NH₂ on the (111) surface of rhodium precovered with 3.0 CH₂CHCH₂ species per nm², 1.01 nm² of surface per periodic cell by rev-vdW-DF2 => shortest bond from adsorbate N to surface Rh 2.07 Å, N-H bond length within the adsorbate 1.02 Å